Calculated properties

formula  case  functional  remark  result
zinc and germanium co-doped AlN, hexagonal BN-like polymorph with planarity enforced, 25% and 25% of cation sites respectively  stress-free, one quasi-random Al24Zn12Ge12N48 cell  LDA  not checked against measurements  a 3.288 Å; unit-cell dimension along the c axis 4.369 Å
Ca/W co-substituted Pca2₁ HfO2 (Ca on 3.12% of cation sites, W on 3.12% of cation sites)  stress-free, one quasi-random Hf30CaWO64 cell  HSE06  not checked against measurements  a 5.255 Å; unit-cell dimension along the b axis 5.039 Å; unit-cell dimension along the c axis 5.069 Å
beryllium and titanium co-doped zinc blende AlN, 12.5 at.% Be and 12.5 at.% Ti on the cation sublattice  stress-free, one quasi-random Al36Be6Ti6N48 cell  LDA  not checked against measurements  a 4.323 Å
rocksalt-structured AlN with substitutional Fe at a cation fraction of 4.17%  stress-free, one quasi-random Al46Fe2N48 cell  PBEsol  not checked against measurements  a 4.055 Å